Simulation summary

gas-phase reaction Zr(NMe2)3(OSiH3) → Zr(NMe2)2(OSiH3) + NMe2 by a collision-limit estimate on PBE0-D3(BJ) (remark: not checked against measurements) -> common logarithm of an upper bound on the high-pressure-limit rate constant in s⁻¹ at 200 °C -18.9, common logarithm of an upper bound on the high-pressure-limit rate constant in s⁻¹ at 300 °C -12.1, common logarithm of an upper bound on the high-pressure-limit rate constant in s⁻¹ at 400 °C -7.3
gas-phase reaction AlH → Al + H by a collision-limit estimate on r²SCAN-D4//PBE0-D3(BJ) (remark: not checked against measurements) -> common logarithm of an upper bound on the high-pressure-limit rate constant in s⁻¹ at 200 °C -16.2, common logarithm of an upper bound on the high-pressure-limit rate constant in s⁻¹ at 300 °C -10.7, common logarithm of an upper bound on the high-pressure-limit rate constant in s⁻¹ at 400 °C -6.8
gas-phase reaction Ir(acac)(cod) → Ir(cod) + acac, acac: acetylacetonato, cod: 1,5-cyclooctadiene by a collision-limit estimate on CCSD(T)//PBE0-D3(BJ) (remark: not checked against measurements) -> common logarithm of an upper bound on the high-pressure-limit rate constant in s⁻¹ at 200 °C -32.9, common logarithm of an upper bound on the high-pressure-limit rate constant in s⁻¹ at 300 °C -23.4, common logarithm of an upper bound on the high-pressure-limit rate constant in s⁻¹ at 400 °C -16.6
gas-phase reaction AsMe3 → AsMe2 + Me by a collision-limit estimate on ωB97M-V//PBE0-D3(BJ) (remark: not checked against measurements) -> common logarithm of an upper bound on the high-pressure-limit rate constant in s⁻¹ at 200 °C -11.1, common logarithm of an upper bound on the high-pressure-limit rate constant in s⁻¹ at 300 °C -5.9, common logarithm of an upper bound on the high-pressure-limit rate constant in s⁻¹ at 400 °C -2.3
gas-phase reaction V(OSiMe3)4 → V(OSiMe3)3 + OSiMe3 by a collision-limit estimate on r²SCAN-D4//PBE0-D3(BJ) (remark: not checked against measurements) -> common logarithm of an upper bound on the high-pressure-limit rate constant in s⁻¹ at 200 °C -24.6, common logarithm of an upper bound on the high-pressure-limit rate constant in s⁻¹ at 300 °C -16.5, common logarithm of an upper bound on the high-pressure-limit rate constant in s⁻¹ at 400 °C -10.8
gas-phase reaction SiHEt3 → SiHEt2 + Et by a collision-limit estimate on ωB97M(2)//PBE0-D3(BJ) (remark: not checked against measurements) -> common logarithm of an upper bound on the high-pressure-limit rate constant in s⁻¹ at 200 °C -20.3, common logarithm of an upper bound on the high-pressure-limit rate constant in s⁻¹ at 300 °C -13.2, common logarithm of an upper bound on the high-pressure-limit rate constant in s⁻¹ at 400 °C -8.1
gas-phase reaction Ni(CO)3(PF3) → Ni(CO)2(PF3) + CO by a collision-limit estimate on ωB97M(2)//PBE0-D3(BJ) (remark: not checked against measurements) -> common logarithm of an upper bound on the high-pressure-limit rate constant in s⁻¹ at 200 °C 0.1, common logarithm of an upper bound on the high-pressure-limit rate constant in s⁻¹ at 300 °C 3.3, common logarithm of an upper bound on the high-pressure-limit rate constant in s⁻¹ at 400 °C 5.6
gas-phase reaction [Al(NH2)3]2 → 2 Al(NH2)3 by a collision-limit estimate on PBE0-D3(BJ) (remark: not checked against measurements; a structure keeps a stray imaginary mode) -> common logarithm of an upper bound on the high-pressure-limit rate constant in s⁻¹ at 200 °C -5.3, common logarithm of an upper bound on the high-pressure-limit rate constant in s⁻¹ at 300 °C -1.1, common logarithm of an upper bound on the high-pressure-limit rate constant in s⁻¹ at 400 °C 1.8